We ran rev-vdW-DF2 on r²SCAN+rVV10 geometries on one triplet O2 molecule in amorphous phase of TiSi2O6 (at one cell's lowest site, centred 3.09 Å from the nearest atom of the undisturbed glass, closest contact O to O 3.04 Å) (remark: not checked against measurements; a learned potential made the glass; the search can miss sites where the gas takes an electron or reacts) and found that its insertion energy (from the gas phase, negative when bound) is -0.27 eV. When an N atom (in H8NSi3; bonded to 3 Si, and to Zn of the surface) of reacted trisilylamine (split into H8NSi3 (on O and Zn) and H (on Zn)) on hydroxylated wurtzite ZnO(0001), with 5.6 bridging OH per nm² (coverage 0.92 per nm²) is calculated with HSE06 ΔSCF on r²SCAN+rVV10 geometries (remark: its lab check passed, but had no case like this; the slab has an unscreened polarization field; the slab's own field lowers the top's lines by roughly 0.2 eV against the substrate's; other products may be lower), the N 1s binding energy (referenced to the vacuum level of the adsorbate-free surface, calibrated to one measured line) is 401.21 eV. We ran rev-vdW-DF2 on the dissociation of adsorbed CH3CH2OH into CH3CH2O* and H* on Ru(0001) bearing 1.3 2,4-dimethylpentadienyl per nm² (1.59 nm² cell, dmpd: 2,4-dimethylpentadienyl) (remark: this method missed its lab check on clean surfaces' barriers; any barrier to entering the layer is left out) and found that its TS energy vs. gas-phase reactant is -0.10 eV. When Cd_Al in α-aluminum oxide (charge +1, spin 1, about C3 symmetry, nucleus: O with 4 Al at 1.86 to 1.98 Å, 2.6 Å from the atom with the most spin, mean of 3 alike) is calculated with r²SCAN on HSE06 geometries (remark: in a test radical the isotropic part was over 25% off the all-electron value), the ¹⁷O hyperfine coupling (Axx + Ayy + Azz)/3 is -3.51 MHz and the axial component of the ¹⁷O hyperfine tensor, (A∥ − A_iso)/2 is -3.71 MHz. We ran r²SCAN+rVV10 on rescaled rev-vdW-DF2 geometries on Hf in place of one Al atom in the top plane of the Al-terminated NiAl(100) surface (remark: the same calculation in rev-vdW-DF2 missed its lab check on pure metals; the clean slab may be magnetic) and found that its Hf_Al defect formation energy with chemical potentials from solid Hf and solid Al is 0.21 eV. We ran ωB97M-V//ωB97X-D3(BJ) on the gas-phase dissociation InMe2(iPr-amd)⁺ → InMe2⁺ + iPr-amd (iPr-amd: N,N'-diisopropylacetamidinato) (remark: not checked against measurements) and found that its 0 K dissociation energy is 2.55 eV. We ran r²SCAN-D4//ωB97X-D3(BJ) on the gas-phase ligand exchange SiH2I2 + SiCl(CH3)3 → SiH2ClI + SiI(CH3)3 (remark: not checked against measurements) and found that its reaction enthalpy ΔHr (298 K) is 3.4 kJ mol⁻¹. When Rh on Ge's site in rutile GeO2 in P42/mnm (charge +1, spin 1, about D2h symmetry, nucleus: O with 2 Ge at 1.90 to 1.91 Å and 1 Rh at 1.92 Å, 1.92 Å from the atom with the most spin, mean of 2 alike) is calculated with HSE06, the ¹⁷O hyperfine coupling (Axx + Ayy + Azz)/3 is -3.20 MHz, the axial component of the ¹⁷O hyperfine tensor, (A∥ − A_iso)/2 is -7.51 MHz, the ¹⁷O quadrupolar coupling constant CQ is 7.19 MHz, the ηQ is 0.48, the site spin magnetisation (Voronoi-cell integration) is 0.104 electrons and the s-orbital spin population in the atom's PAW sphere is 0.001 electrons.